Computed values

With PBEsol, we obtain for the neutral point defect La_i in LaSc3Zn4 (space group P4/mmm, #123) (32-atom cell, chemical potentials of the pure elements) a defect formation energy of 3.18 eV.
With optB88-vdW, we obtain for a (001)-oriented Au2I4RbTl surface (space group I222, #23) (13.0 Å thin film) an electron affinity of 3.03 eV.
With r²SCAN, we obtain for the neutral point defect V_Ba (site 2 of 3) in Ba3LaO12Ti4 (space group P4/mmm, #123) (40-atom cell, chemical potentials of the pure elements) (remark: doubtful: it includes the strain energy of another functional's geometry) a defect formation energy of 4.24 eV.
Calculations on the point defect Eu_La in delafossite CuLaO2 (space group R-3m, #166) (x_Eu = 25%) with HISS yield a calculated gap between filled and empty levels of 3.571 eV, a net spin moment of the cell of 6 μB and a largest spin moment on one atom of 5.965 μB.